First-principles data

- Mg3Y3PtPd2 in P-62m, no. 189: PET-OMat-S (machine-learned potential) elastic constant C44 32.28 GPa, Poisson's ratio (Hill average) 0.358, longitudinal speed of sound in a polycrystal 4.042 km/s, transverse speed of sound in a polycrystal 1.901 km/s, elastic Debye temperature 228.1 K
- Zr2PtSi2 in P4/mbm, no. 127: PET-OMat-S (machine-learned potential) elastic constant C44 108.7 GPa, Poisson's ratio (Hill average) 0.283, longitudinal speed of sound in a polycrystal 5.573 km/s, transverse speed of sound in a polycrystal 3.066 km/s, elastic Debye temperature 396.0 K
- Cu2PtNiAl4 in P4/mmm, no. 123: MACE-MPA-0 (machine-learned potential) elastic constant C44 84.07 GPa, highest zone-centre vibration of the computed cell 352.2 cm⁻¹, energy of mixing from Pt3NiAl4 and Cu3NiAl4 in the P4/mmm structure -20.95 meV/atom, Poisson's ratio (Hill average) 0.394, longitudinal speed of sound in a polycrystal 5.152 km/s, transverse speed of sound in a polycrystal 2.152 km/s
- ordered In0.5Ga0.5S0.5Te0.5 in R3m, no. 160: PET-MAD-S 1.6+D3(BJ) (machine-learned potential) elastic constant C44 10.33 GPa, Poisson's ratio (Hill average) 0.263
- LaYBiTe in R3m: PET-MAD-S 1.6 (machine-learned potential) elastic constant C44 37.92 GPa, Poisson's ratio (Hill average) 0.301, longitudinal speed of sound in a polycrystal 3.321 km/s, transverse speed of sound in a polycrystal 1.771 km/s, elastic Debye temperature 183.7 K
- ordered CdS0.6Te0.4 in R3m, no. 160: DFT (PBEsol) elastic constant C44 12.91 GPa, Poisson's ratio (Hill average) 0.362, longitudinal speed of sound in a polycrystal 3.631 km/s, transverse speed of sound in a polycrystal 1.687 km/s, elastic Debye temperature 185.8 K
- La2Ag3CuAl4 in P-4m2: PET-MAD-S 1.6 (machine-learned potential) elastic constant C44 34.01 GPa, Poisson's ratio (Hill average) 0.323
- t-zirconium(IV) oxide: SevenNet-l3i5 (machine-learned potential) elastic constant C44 6.90 GPa, Poisson's ratio (Hill average) 0.376, longitudinal speed of sound in a polycrystal 6.097 km/s, transverse speed of sound in a polycrystal 2.721 km/s, elastic Debye temperature 402.1 K; vs experimental value: Poisson's ratio 0.31 (tetragonal, TZP ceramic); ZrO2 (phase not stated): longitudinal speed of sound 7020 m/s (ceramic, sample density 5.70 g/cm3), transverse speed of sound 3660 m/s (ceramic, sample density 5.70 g/cm3)
- ordered Ba0.5Sr0.5O in P4/mmm, no. 123: HSE06 hybrid DFT elastic constant C44 45.02 GPa, Poisson's ratio (Hill average) 0.266, longitudinal speed of sound in a polycrystal 5.090 km/s, transverse speed of sound in a polycrystal 2.875 km/s, elastic Debye temperature 355.1 K
- Sn2Si4CGe5 in R3, no. 146: GFN1-xTB (tight binding) elastic constant C44 5.54 GPa, Poisson's ratio (Hill average) 0.401, Vickers hardness (empirical estimate) 2.415 GPa
- MnAgZn in P4/nmm, no. 129: PET-OMat-S (machine-learned potential) elastic constant C44 58.50 GPa, Poisson's ratio (Hill average) 0.321, longitudinal speed of sound in a polycrystal 4.333 km/s, transverse speed of sound in a polycrystal 2.226 km/s, elastic Debye temperature 302.9 K
- Ba2Y2Ge2O in I4/mmm, no. 139: SevenNet-0 (machine-learned potential) elastic constant C44 12.84 GPa, Poisson's ratio (Hill average) 0.320, longitudinal speed of sound in a polycrystal 3.681 km/s, transverse speed of sound in a polycrystal 1.892 km/s, elastic Debye temperature 207.9 K
- HgZnSe2 in I-42d: MACE-MPA-0 (machine-learned potential) elastic constant C44 26.72 GPa, Poisson's ratio (Hill average) 0.335, longitudinal speed of sound in a polycrystal 3.273 km/s, transverse speed of sound in a polycrystal 1.632 km/s, elastic Debye temperature 181.6 K
- CaIrSn in P-62m, no. 189: MACE-MPA-0 (machine-learned potential) elastic constant C44 42.62 GPa, Poisson's ratio (Hill average) 0.323, longitudinal speed of sound in a polycrystal 3.732 km/s, transverse speed of sound in a polycrystal 1.907 km/s, elastic Debye temperature 227.6 K
- ordered Hg0.5Zn0.5S in I-42d, no. 122: PET-OMAD-S (machine-learned potential) elastic constant C44 33.89 GPa, Poisson's ratio (Hill average) 0.341, longitudinal speed of sound in a polycrystal 3.984 km/s, transverse speed of sound in a polycrystal 1.956 km/s, elastic Debye temperature 233.4 K
- ordered Mg0.25Cd0.5Hg0.25Te in I-4, no. 82: r2SCAN meta-GGA elastic constant C44 19.73 GPa, Poisson's ratio (Hill average) 0.343, longitudinal speed of sound in a polycrystal 3.192 km/s, transverse speed of sound in a polycrystal 1.560 km/s, elastic Debye temperature 159.8 K
- ordered Mg0.4Cd0.6S0.8Te0.2 in I-4m2, no. 119: PET-OMat-S (machine-learned potential) elastic constant C44 18.35 GPa, Poisson's ratio (Hill average) 0.355
- Hf4Te3SeH4I4 in R3m, no. 160: rVV10 elastic constant C44 9.19 GPa, highest zone-centre vibration of the computed cell 1020 cm⁻¹, energy of mixing from HfTeHI and HfSeHI in the R3m structure 1.759 meV/atom, Poisson's ratio (Hill average) 0.265
- Hf5Fe4Zn in P4/mmm: PET-OMat-S (machine-learned potential) elastic constant C44 60.71 GPa, Poisson's ratio (Hill average) 0.294, longitudinal speed of sound in a polycrystal 4.373 km/s, transverse speed of sound in a polycrystal 2.362 km/s, elastic Debye temperature 311.9 K
- ZnSiSb2 in I-42d, no. 122: PET-OMAD-S (machine-learned potential) elastic constant C44 40.07 GPa, Poisson's ratio (Hill average) 0.254, longitudinal speed of sound in a polycrystal 4.228 km/s, transverse speed of sound in a polycrystal 2.428 km/s, elastic Debye temperature 267.4 K
- Ba2LiAg3InGe3 in P-4m2: PET-OMat-S (machine-learned potential) elastic constant C44 24.16 GPa, highest zone-centre vibration of the computed cell 300.0 cm⁻¹, energy of mixing from Ba2LiAg3In4 and Ba2LiAg3Ge4 in the P-4m2 structure -9.175 meV/atom, Poisson's ratio (Hill average) 0.325, longitudinal speed of sound in a polycrystal 3.358 km/s, transverse speed of sound in a polycrystal 1.710 km/s
- AuCuSn2 in R-3: PET-MAD-S 1.6 (machine-learned potential) elastic constant C44 28.45 GPa, Poisson's ratio (Hill average) 0.366, longitudinal speed of sound in a polycrystal 3.400 km/s, transverse speed of sound in a polycrystal 1.561 km/s, elastic Debye temperature 190.2 K
- ordered Mg0.2Cd0.4Zn0.4Se in R3m, no. 160: MACE-MPA-0 (machine-learned potential) elastic constant C44 13.97 GPa, Poisson's ratio (Hill average) 0.335, longitudinal speed of sound in a polycrystal 3.784 km/s, transverse speed of sound in a polycrystal 1.886 km/s, elastic Debye temperature 210.2 K
- CaB2SiO6 in R-3, no. 148: MACE-MPA-0+D3(BJ) (machine-learned potential) elastic constant C44 53.60 GPa, Poisson's ratio (Hill average) 0.267
- NaMg2AlS4 in I-42m: MACE-MPA-0 (machine-learned potential) elastic constant C44 29.17 GPa, Poisson's ratio (Hill average) 0.352, longitudinal speed of sound in a polycrystal 5.783 km/s, transverse speed of sound in a polycrystal 2.763 km/s, elastic Debye temperature 325.1 K
- Y5Ir4In in P4/mmm, no. 123: PET-OMAD-S (machine-learned potential) elastic constant C44 55.35 GPa, Poisson's ratio (Hill average) 0.345, longitudinal speed of sound in a polycrystal 3.707 km/s, transverse speed of sound in a polycrystal 1.805 km/s, elastic Debye temperature 219.9 K
- Pt2Pd7 in P-62m, no. 189: PET-OMAD-S (machine-learned potential) elastic constant C44 28.28 GPa, Poisson's ratio (Hill average) 0.399, longitudinal speed of sound in a polycrystal 4.367 km/s, transverse speed of sound in a polycrystal 1.788 km/s, elastic Debye temperature 245.4 K
- IrNiO4 in I4_1md, no. 109: SevenNet-l3i5 (machine-learned potential) elastic constant C44 62.41 GPa, Poisson's ratio (Hill average) 0.360, longitudinal speed of sound in a polycrystal 4.710 km/s, transverse speed of sound in a polycrystal 2.202 km/s, elastic Debye temperature 333.7 K
- ordered NiZr0.625Ti0.375 in I4/mmm, no. 139: SevenNet-l3i5 (machine-learned potential) elastic constant C44 17.90 GPa, highest zone-centre vibration of the computed cell 227.6 cm⁻¹, energy of mixing from NiTi and NiZr in the I4/mmm structure 34.48 meV/atom, Poisson's ratio (Hill average) 0.431, longitudinal speed of sound in a polycrystal 4.711 km/s, transverse speed of sound in a polycrystal 1.640 km/s
- LiNbO3-type ZnSnO3 in R3c: rigid-ion Morse (force field) elastic constant C44 97.86 GPa, Poisson's ratio (Hill average) 0.270, longitudinal speed of sound in a polycrystal 6.665 km/s, transverse speed of sound in a polycrystal 3.741 km/s, elastic Debye temperature 556.9 K
- IrPtSi in F-43m, no. 216: DFT (PBEsol) elastic constant C44 66.87 GPa, Poisson's ratio (Hill average) 0.333, longitudinal speed of sound in a polycrystal 5.011 km/s, transverse speed of sound in a polycrystal 2.510 km/s, elastic Debye temperature 341.4 K
- BaIrRhCu in R3m, no. 160: PET-OMat-S (machine-learned potential) elastic constant C44 9.25 GPa, Poisson's ratio (Hill average) 0.338